Computed values

crystal & case & method & remark & result \\
\hline
otherwise uncovered AlN(101̄0) & reaction Cl* + H* → HCl(g) (recombinative desorption) at two top atoms that face each other across a trough (Al-Cl and N-H), 1.23 nm² cell & HSE06-D3(BJ)//r²SCAN+rVV10 & its k-points omit Γ, so the gap may be too wide & calculated gap of the thin slab with its surface states (before the step) 3.64 eV; highest occupied level of the slab (before the step, relative to vacuum) -6.34 eV; lowest unoccupied level of the slab (before the step, relative to vacuum) -2.70 eV; calculated gap of the thin slab with its surface states (after the step, with any gaseous product gone) 4.17 eV; highest occupied level of the slab (after the step, with any gaseous product gone, relative to vacuum) -6.32 eV; lowest unoccupied level of the slab (after the step, with any gaseous product gone, relative to vacuum) -2.16 eV \\
diamond(111), with one H on each top C atom & etch step (*C)3CH + HF(g) → (*C)3CF + H2(g) (HF replacing H), 0.88 nm² cell & HSE06-D3(BJ)//r²SCAN+rVV10 & its k-points omit Γ, so the gap may be too wide & calculated gap of the thin slab with its surface states (before the step) 3.73 eV; highest occupied level of the slab (before the step, relative to vacuum) -4.41 eV; lowest unoccupied level of the slab (before the step, relative to vacuum) -0.68 eV; calculated gap of the thin slab with its surface states (at the transition state) 2.15 eV; calculated gap of the thin slab with its surface states (after the step, with any gaseous product gone) 3.82 eV; highest occupied level of the slab (after the step, with any gaseous product gone, relative to vacuum) -4.75 eV \\
OH-terminated α-cristobalite SiO₂(101) with 4.9 OH nm⁻² as single silanols & reaction O-WCl5* + H → O-WCl4* + HCl (ligand's removal by a hydrogen atom; following O-H* + WCl6 → O-WCl5* + HCl; the grafted W is bonded to one O of the surface), 1.63 nm² cell & r²SCAN+rVV10 & - & calculated gap of the thin slab with its surface states (before the step) 2.19 eV; calculated gap of the thin slab with its surface states (after the step, with any gaseous product gone) 0.99 eV \\
NH₂-functionalized Si(100)-(2×1) with one NH₂/H pair on each dimer, identically oriented throughout the row & reaction N-H* + AlCl3 → N-AlCl2* + HCl (first ligand exchange), 1.18 nm² cell & HSE06-D3(BJ)//r²SCAN+rVV10 & its k-points omit Γ, so the gap may be too wide & calculated gap of the thin slab with its surface states (before the step) 1.96 eV; highest occupied level of the slab (before the step, relative to vacuum) -4.84 eV; lowest unoccupied level of the slab (before the step, relative to vacuum) -2.87 eV; calculated gap of the thin slab with its surface states (after the step, with any gaseous product gone) 1.97 eV; highest occupied level of the slab (after the step, with any gaseous product gone, relative to vacuum) -5.83 eV; lowest unoccupied level of the slab (after the step, with any gaseous product gone, relative to vacuum) -3.86 eV \\
amorphous Si₃N₄ with surface concentrations [F] = 4.3 nm⁻² and [NH] = 4.3 nm⁻² & etch step (*N)2(*NH)SiF + HF(g) + HF(g) → (*N)2SiF2···*NH2 + HF(g) (HF adding across the Si-N back bond (to *NH), with a second HF as the proton's relay), at the Si that starts bonded to F at 1.59, N at 1.69, N at 1.80 and N at 1.84 Å, 1.16 nm² cell & r²SCAN+rVV10 & one patch of a glass that a learned potential made; one site of one small amorphous model; the surface is metastable, as it has a lower form & calculated gap of the thin slab with its surface states (before the step) 4.04 eV \\
monoclinic ZrO₂(001) bearing 7.5 bridging OH per nm² (hydroxylated) & reaction O-H* + Ti(NMe2)4 → O-Ti(NMe2)3* + HNMe2 (first ligand exchange), 1.07 nm² cell & HSE06-D3(BJ)//r²SCAN+rVV10 & - & calculated gap of the thin slab with its surface states (before the step) 5.52 eV; highest occupied level of the slab (before the step, relative to vacuum) -7.86 eV; lowest unoccupied level of the slab (before the step, relative to vacuum) -2.33 eV; calculated gap of the thin slab with its surface states (after the step, with any gaseous product gone) 3.81 eV; highest occupied level of the slab (after the step, with any gaseous product gone, relative to vacuum) -5.56 eV; lowest unoccupied level of the slab (after the step, with any gaseous product gone, relative to vacuum) -1.75 eV \\
NH₂/H-terminated GaN(101̄0) (one NH₂ per surface Ga, one H per surface N) & etch step *Ga + *NH + HF(g) + HF(g) → *Ga-F + *NH-H + HF(g) (HF splitting its H-F bond over Ga and NH, with a second HF as the proton's relay), 0.99 nm² cell & HSE06-D3(BJ)//r²SCAN+rVV10 & - & calculated gap of the thin slab with its surface states (before the step) 3.57 eV; highest occupied level of the slab (before the step, relative to vacuum) -5.74 eV; lowest unoccupied level of the slab (before the step, relative to vacuum) -2.17 eV \\
amorphous Si2N2O with 1.7 NH2, 3.4 OH and 3.4 NH per nm² & reaction NH2* + H2O → OH* + NH3 (surface group's replacement), 1.18 nm² cell & r²SCAN+rVV10 & its edge-sharing tetrahedra may be unusually reactive; one patch of a glass that a learned potential made & calculated gap of the thin slab with its surface states (after the step, with any gaseous product gone) 4.36 eV \\
α-Al₂O₃(0001) hydroxylated to 15.3 bridging OH/nm² & reaction O-H* + BEt3 → O-BEt2* + C2H6 (first ligand exchange), 1.37 nm² cell & HSE06-D3(BJ)//r²SCAN+rVV10 & other bonds change too & calculated gap of the thin slab with its surface states (at the transition state) 5.11 eV; calculated gap of the thin slab with its surface states (after the step, with any gaseous product gone) 5.57 eV; highest occupied level of the slab (after the step, with any gaseous product gone, relative to vacuum) -6.40 eV; lowest unoccupied level of the slab (after the step, with any gaseous product gone, relative to vacuum) -0.84 eV \\
bare GaAs(110) & etch step *AsH + HF(g) → F (on 1 Ga) + *AsH-H (HF splitting its H-F bond; once the site has reacted with 1 HF), 1.35 nm² cell & r²SCAN+rVV10 & its k-points omit Γ, so the gap may be too wide & calculated gap of the thin slab with its surface states (before the step) 1.71 eV; calculated gap of the thin slab with its surface states (at the transition state) 1.72 eV; calculated gap of the thin slab with its surface states (with the products adsorbed) 1.72 eV \\
F-terminated Si₀.₅Ge₀.₅(100)-(2×1) with one F per dimer atom & etch step (*Si)GeF3 + *Ge-F → *Si + *Ge + GeF4(g) (GeF4 leaving, with a neighbour's F; once the site has reacted with 2 F2), at the Ge that starts bonded to F at 1.70, F at 1.76, F at 1.76, F at 2.27 and Si at 2.37 Å, whose 2.37 Å bond breaks, 1.22 nm² cell & HSE06-D3(BJ)//r²SCAN+rVV10 & its k-points omit Γ, so the gap may be too wide; one random arrangement of the alloy & calculated gap of the thin slab with its surface states (before the step) 2.08 eV; highest occupied level of the slab (before the step, relative to vacuum) -7.63 eV; lowest unoccupied level of the slab (before the step, relative to vacuum) -5.55 eV \\
clean AlAs(110) & reaction Sb(CH3)3(g) → Sb(CH3)2* + CH3* (dissociative adsorption; Sb(CH3)2 goes to the As atom and CH3 to the Al atom) at two bonded surface atoms (bare Al and bare As), 1.36 nm² cell & HSE06-D3(BJ)//r²SCAN+rVV10 & its k-points omit Γ, so the gap may be too wide & calculated gap of the thin slab with its surface states (before the step) 2.20 eV; highest occupied level of the slab (before the step, relative to vacuum) -6.00 eV; lowest unoccupied level of the slab (before the step, relative to vacuum) -3.81 eV; calculated gap of the thin slab with its surface states (at the transition state) 1.74 eV; calculated gap of the thin slab with its surface states (with the products adsorbed) 2.23 eV \\
H-terminated Ge(111) (one H per surface Ge atom) & etch step (*Ge)SiH3 → *GeH + SiH2(g) (SiH2 leaving), 1.25 nm² cell & HSE06-D3(BJ)//r²SCAN+rVV10 & its k-points omit Γ, so the gap may be too wide & calculated gap of the thin slab with its surface states (before the step) 1.82 eV; highest occupied level of the slab (before the step, relative to vacuum) -4.86 eV; lowest unoccupied level of the slab (before the step, relative to vacuum) -3.05 eV; calculated gap of the thin slab with its surface states (after the step, with any gaseous product gone) 1.82 eV; highest occupied level of the slab (after the step, with any gaseous product gone, relative to vacuum) -4.87 eV; lowest unoccupied level of the slab (after the step, with any gaseous product gone, relative to vacuum) -3.05 eV \\
surface-fluorinated bixbyite-type Y₂O₃(111) with 3.1 F atoms/nm² in bridging positions & etch step *YF2 + HF(g) → *YF2-F + H (on 1 O) (HF splitting its H-F bond), 1.94 nm² cell & HSE06-D3(BJ)//r²SCAN+rVV10 & - & calculated gap of the thin slab with its surface states (before the step) 5.15 eV; highest occupied level of the slab (before the step, relative to vacuum) -6.79 eV; lowest unoccupied level of the slab (before the step, relative to vacuum) -1.63 eV \\
hydroxylated m-HfO₂(1̄11) surface with 2.3 nm⁻² terminal and 2.3 nm⁻² bridging OH & reaction O-H* + SiH(NMe2)3 → O-SiH(NMe2)2* + HNMe2 (first ligand exchange), 1.31 nm² cell & HSE06-D3(BJ)//r²SCAN+rVV10 & - & calculated gap of the thin slab with its surface states (before the step) 5.93 eV; highest occupied level of the slab (before the step, relative to vacuum) -7.75 eV; lowest unoccupied level of the slab (before the step, relative to vacuum) -1.82 eV \\
hydroxylated wurtzite ZnO(0001), with 5.6 bridging OH per nm² & etch step *Zn + *OH + HF(g) + H2O(g) → *Zn-F + H2O(g) + H2O(g) (HF turning OH into H2O, with H2O as the proton's relay), 1.08 nm² cell & HSE06-D3(BJ)//r²SCAN+rVV10 & other bonds change too; the polar slab has an unscreened field; the saddle covers only a later part of the step & calculated gap of the thin slab with its surface states (at the transition state) 2.90 eV \\